Simulation summary

With r2SCAN+rVV10, we obtain for Rb2Pb2PaS6 (C2/m, monoclinic) an electrons per atom (filled shells, Pa 5f) of 1.6, a band centre from the Fermi level (filled shells, Pa 5f) of -1.30 eV, an electrons per atom (filled shells, S 3p) of 4.6 and a band centre from the Fermi level (filled shells, S 3p) of -1.82 eV.
Calculations on Ba2CePoO6 (R-3, rhombohedral) with r2SCAN shifted to the HSE06 gap with spin–orbit coupling yield an onset of direct absorption at 1 per μm of 3.06 eV, a calculated onset above band gap of 0.36 eV, an onset of direct absorption at 10 per μm of 3.22 eV, a direct absorption at 589 nm of 0.00 per μm and an efficiency of an ideal solar cell 0.5 μm thick by direct absorption of 4.3 %.
With r²SCAN, we obtain for Sc(SO4)Cl (P4/nmm) a hole mass (in the ab plane) of 5.7 m_e and a hole mass (along c) of 8.8 m_e.
With r²SCAN, we obtain for Y2Zr5Ir3 (Cmc21) a calculated band gap of 0.00 eV.
With r2SCAN+U+rVV10, we obtain for NaPbMnCl6 (C2, monoclinic) a field gradient Vzz (Na) of 0.31 ×10²¹ V/m², a field gradient's asymmetry (Na) of 0.35, a quadrupole coupling size (Na) of 0.779 MHz, a highest NQR line (Na) of 0.398 MHz, a field gradient Vzz (Pb) of 14.5 ×10²¹ V/m² and a field gradient's asymmetry (Pb) of 0.05.
With r²SCAN, we obtain for the 121Sb Mössbauer spectrum of AuSb2Se (C2/m) an isomer shift against InSb (Sb) of -3.54 mm/s, a quadrupole coupling (Sb) of -2.40 mm/s, a field gradient Vzz (Sb) of 5.46 ×10²¹ V/m² and a field gradient's asymmetry (Sb) of 0.01.
Calculations on KNi(CO3)2 (R-3) with r2SCAN+U yield a formation energy of -1.53 eV per atom.
With r²SCAN, we obtain for In(SeO3)F (P-1, triclinic) an elastic constant (C44) of 27.7 GPa, an elastic constant (C55) of 22.5 GPa, an elastic constant (C66) of 21.0 GPa, an elastic constant (C14) of 4.1 GPa, an elastic constant (C15) of -2.3 GPa and an elastic constant (C16) of 4.7 GPa.
With r²SCAN, we obtain for Y6RhGa2 (P-62m, hexagonal) an elastic constant (C11) of 92.0 GPa, an elastic constant (C12) of 53.2 GPa, an elastic constant (C13) of 49.0 GPa, an elastic constant (C33) of 95.4 GPa and an elastic constant (C44) of 40.2 GPa.
With r²SCAN, we obtain for CeY3Ru3 (R3m, rhombohedral) a formation energy of -0.40 eV per atom.
With r²SCAN, we obtain for UScTc2 (P4/mmm, tetragonal) a field gradient Vzz (Sc) of 0.47 ×10²¹ V/m², a field gradient's asymmetry (Sc) of 0.00, a quadrupole coupling size (Sc) of 2.52 MHz, a highest NQR line (Sc) of 0.540 MHz, a field gradient Vzz (Tc) of -2.03 ×10²¹ V/m² and a field gradient's asymmetry (Tc) of 0.00.
Calculations on KGd(CO3)2 (C2/c, monoclinic) with r²SCAN yield a field gradient Vzz (K) of 0.72 ×10²¹ V/m², a field gradient's asymmetry (K) of 0.64, a quadrupole coupling size (K) of 1.06 MHz, a highest NQR line (K) of 0.563 MHz, a field gradient Vzz (Gd) of -7.05 ×10²¹ V/m² and a field gradient's asymmetry (Gd) of 1.
Calculations on Mg2Ga (Cmcm) with r²SCAN yield a reflectance (450 nm) of 84 %, a reflectance (550 nm) of 83 %, a reflectance (633 nm) of 82 % and a reflectance (650 nm) of 81 %.
Calculations on Cm3PS2 (Immm, orthorhombic) with r²SCAN yield a formation energy with spin-orbit coupling of -2.016 eV/atom and a states at Fermi level with spin-orbit coupling of 0.44 per eV per atom.
With r²SCAN, we obtain for Pd8As2Te (C2/m, monoclinic) a calculated band gap with spin-orbit coupling of 0.00 eV.
Calculations on Ba2Pd4InSn (P-3m1) with r²SCAN yield a mean Bader charge (Ba) of 1.29 e, a mean Bader charge (Pd) of -0.73 e, a mean Bader charge (In) of 0.26 e and a mean Bader charge (Sn) of 0.10 e.
Calculations on PdGaF6 (P-1) with r2SCAN shifted to the HSE06 gap yield a refractive index at long wavelengths of 1.73, an electronic permittivity of 2.98, a refractive index at 589 nm of 1.78, a birefringence at long wavelengths of 0.108, a birefringence at 589 nm of 0.118 and a Abbe number of 12.
Calculations on MnPd6Pt2 (C2/m, monoclinic) with r²SCAN yield a states at the Fermi level of 1.39 per eV per atom.
Calculations on Ba2RhOF6 (Cc, monoclinic) with r²SCAN yield an electrons per atom (filled shells, F 2p) of 5.7 and a band centre from the valence band top (filled shells, F 2p) of -3.58 eV.
Calculations on SrTcN3 (C2/c) with r²SCAN yield a field gradient Vzz (Tc) of 5.36 ×10²¹ V/m², a field gradient's asymmetry (Tc) of 0.53, a quadrupole coupling size (Tc) of 16.7 MHz and a highest NQR line (Tc) of 2.72 MHz.
Calculations on Y3MnC3 (Cmcm) with r²SCAN yield a states at the Fermi level per eV per atom of its element (Y 4d) of 0.45, a states at the Fermi level per eV per atom of its element (Mn 3d) of 0.63 and a states at the Fermi level per eV per atom of its element (C 2p) of 0.14.
With r²SCAN, we obtain for BaScMgSn2 (I-4m2, tetragonal) a wavelength (dip in reflectance) of 550 nm and a reflectance (dip in reflectance) of 41 %.
With r²SCAN, we obtain for Y2GaAl (P21/m, monoclinic) a states at the Fermi level per eV per atom of its element (Y 4d) of 0.82, a states at the Fermi level per eV per atom of its element (Ga 4s) of 0.006, a states at the Fermi level per eV per atom of its element (Ga 4p) of 0.29 and a states at the Fermi level per eV per atom of its element (Al 3p) of 0.30.
With r²SCAN, we obtain for LaCu2SiP (I4mm) a shear modulus of 67.3 GPa, a Young's modulus of 168 GPa, a Poisson ratio of 0.24, a density of 6.45 g/cm³, a hydrostatic bulk modulus of 109 GPa and a universal anisotropy index of 0.12.
Calculations on TaVCrRu (F-43m) with r²SCAN yield a mean Bader charge (Ta) of 0.82 e, a mean Bader charge (V) of 0.93 e, a mean Bader charge (Cr) of -0.13 e and a mean Bader charge (Ru) of -1.62 e.
Calculations on RbYMgTe3 (Cmcm) with r2SCAN+rVV10 shifted to the HSE06 gap yield a refractive index at 589 nm (along a) of 2.77, a refractive index at 589 nm (along b) of 2.53 and a refractive index at 589 nm (along c) of 2.69.
With r²SCAN, we obtain for La2MnZn3Ge4 (P-4m2) an electrons per atom (filled shells, Zn 3d) of 9.9, a band centre from the Fermi level (filled shells, Zn 3d) of -8.21 eV, an electrons per atom (filled shells, Ge 4s) of 1.5, a band centre from the Fermi level (filled shells, Ge 4s) of -9.08 eV, an electrons per atom (filled shells, Ge 4p) of 3.4 and a band centre from the Fermi level (filled shells, Ge 4p) of -3.37 eV.
With r²SCAN, we obtain for BiIn2WO8 (Cmmm) a quadrupole coupling size (In) of 135 MHz, a highest NQR line (In) of 22.4 MHz, a field gradient Vzz (W) of 8.04 ×10²¹ V/m² and a field gradient's asymmetry (W) of 0.99.
Calculations on V6W5Al (Immm, orthorhombic) with r²SCAN yield a states at the Fermi level per eV per atom of its element (V 3d) of 0.78, a states at the Fermi level per eV per atom of its element (W 5d) of 0.41 and a states at the Fermi level per eV per atom of its element (Al 3p) of 0.26.
With r2SCAN+U, we obtain for PbCrO(BO3) (Pnma, orthorhombic) a shear modulus of 49.2 GPa, a Young's modulus of 124 GPa, a Poisson ratio of 0.26, a density of 6.49 g/cm³, a hydrostatic bulk modulus of 76.5 GPa and a universal anisotropy index of 4.3.
With r²SCAN, we obtain for TaAuZn2 (P4mm, tetragonal) a nearest neighbours (Zn–Zn) of 2.63 Å, a nearest neighbours (Au–Zn) of 2.74 Å and a nearest neighbours (Ta–Zn) of 2.77 Å.
With r²SCAN, we obtain for Rh3IrSn4 (Pm, monoclinic) a states at Fermi level with spin-orbit coupling of 0.40 per eV per atom.